When the splitting of SiH$_{3}$CH$_{3}$* into CH$_{3}$* and SiH$_{3}$* on the (010) face of NiSi terminated by nickel and silicon (b the shortest axis, c the longest) is calculated with rev-vdW-DF2 (remark: this method missed its lab check), the forward activation barrier from the adsorbed reactant is 0.93 eV and the saddle-point energy with respect to the gaseous reactant is 0.04 eV.
When the reaction (CH3)2NNH2* → CH3N(CH2)NH2* + H* on Mo(110) precovered with 5.3 Br per nm² (1.12 nm² cell) is calculated with RPBE//rev-vdW-DF2 (remark: the reactant is unbound in this method, so this means little), the forward activation barrier from the adsorbed reactant is 0.66 eV.
When the elementary step SiH$_{2}$I$_{2}$* → SiHI$_{2}$* + H* on tetragonal MoSi$_{2}$(112) (Si termination) with C$_{6}$H$_{6}$ pre-adsorbed at 1.8 per nm² (A = 1.65 nm²) is calculated with optB88-vdW//rev-vdW-DF2 (remark: the same calculation in rev-vdW-DF2 missed its lab check on clean surfaces' barriers), the forward activation barrier from the adsorbed reactant is 0.37 eV and the saddle-point energy with respect to the gaseous reactant is -0.48 eV.
When the reaction CH3OH* → CH2OH* + H* on Ir(111) precovered with 3.9 CO per nm² (1.03 nm² cell) is calculated with rev-vdW-DF2 (remark: this method missed its lab check on clean surfaces' barriers), the forward activation barrier from the adsorbed reactant is 0.86 eV, the reverse activation barrier from the separately adsorbed products is 0.91 eV and the coverage-induced shift of the transition-state energy from its clean-surface value, both relative to the gas phase is 0.26 eV.
We ran r2SCAN+rVV10//rev-vdW-DF2 on the reaction Ru(EtCp)2* → Ru(cyclo[C(CHCH3)CHCHCHCH])(EtCp)* + H* on Al-terminated RuAl(100) precovered with 1.2 (EtCp) per nm² (A = 1.61 nm²) (remark: the same calculation in rev-vdW-DF2 missed its lab check on clean surfaces' barriers; the layer rearranges into a higher form than its reference, and a lower one may exist; the search may have missed a lower arrangement of the layer) and found that its forward activation barrier from the adsorbed reactant is 1.74 eV, its saddle-point energy with respect to the gaseous reactant is 1.01 eV and its coverage-induced shift of the transition-state energy from its clean-surface value, both relative to the gas phase is 0.57 eV.
When the reaction Rh(cyclo[CH2CH2CHCHCH2CHCHCH])(acac)* → Rh(acac)* + cyclo[CH2CH2CHCHCH2CHCHCH]* on Rh(100) (acac: acetylacetonate) is calculated with rev-vdW-DF2 (remark: this method missed its lab check; only an estimate, as no saddle converged), the forward activation barrier from the adsorbed reactant is 1.21 eV.
When the reaction Co(acac)2* → Co(acac)* + acac* on Si-terminated CoSi2(111) precovered with 2.7 N(CH3)2 per nm² (1.49 nm² cell, acac: acetylacetonate) is calculated with optB88-vdW//rev-vdW-DF2 (remark: the same calculation in rev-vdW-DF2 missed its lab check on clean surfaces' barriers), the forward activation barrier from the adsorbed reactant is 0.17 eV, the saddle-point energy with respect to the gaseous reactant is -1.72 eV and the coverage-induced shift of the transition-state energy from its clean-surface value, both relative to the gas phase is -0.38 eV.
We ran RPBE//rev-vdW-DF2 on the reaction NiCl2* → NiCl* + Cl* on Al/Ni-terminated NiAl(110) precovered with 5.3 C2H5 per nm² (0.94 nm² cell) (remark: the layer rearranges into a lower form than its reference; the layer has a lower arrangement that the search missed; the saddle has no imaginary mode on a rigid slab; counts from the reactant's rearranged layer; the top may be too high, as its layer is in a higher form than the reactant's) and found that its forward activation barrier from the adsorbed reactant is 0.31 eV.
We ran RPBE//rev-vdW-DF2 on the reaction Zr(CH3CH(CH2)CH3)Cp2Cl* → ZrCp2Cl* + CH3CH(CH2)CH3* on Al-terminated D023-ZrAl3(110) (remark: the saddle is mainly another motion than the bond's breaking) and found that its forward activation barrier from the adsorbed reactant is 0.81 eV.
When the reaction Ni(CH3C(O)CHC(CH2)O)(acac)* → Ni(acac)* + CH3C(O)CHC(CH2)O* on Al-terminated Ni2Al3(10-11) (acac: acetylacetonate) is calculated with rev-vdW-DF2 (remark: this method missed its lab check; the barrier may be far too high, as the path may not begin at the reactant's lowest pose), the forward activation barrier from the adsorbed reactant is 0.87 eV.
When CH$_{3}$CH$_{2}$OH* dissociation to CH$_{3}$CH$_{2}$O* + H* on CH$_{2}$CHCHCH$_{2}$/Ru(0001) with 2.0 CH$_{2}$CHCHCH$_{2}$ species/nm² (A = 1.02 nm²) is calculated with rev-vdW-DF2 (remark: this method missed its lab check on clean surfaces' barriers), the forward activation barrier from the adsorbed reactant is 0.53 eV and the reverse activation barrier from the separately adsorbed products is 1.24 eV.
When SiH$_{3}$Cl* ⟶ SiH$_{3}$* + Cl* on a 19.1 nm⁻² Ir-precovered, Si-terminated IrSi(011) surface (b < a < c) (A = 1.57 nm²) is calculated with r2SCAN+rVV10//rev-vdW-DF2 (remark: the same calculation in rev-vdW-DF2 missed its lab check on clean surfaces' barriers; it may split as it lands; the path may rise further; only an estimate, as no saddle converged; a reactant or product has no intact minimum; further bonds break past the saddle), the forward activation barrier from the adsorbed reactant is 0.21 eV.
We ran RPBE//rev-vdW-DF2 on the reaction Al(CH3CH(CH2)CH3)I* → AlI* + CH3CH(CH2)CH3* on Al/Cu-terminated θ-CuAl2(101) and found that its forward activation barrier from the adsorbed reactant is 0.99 eV.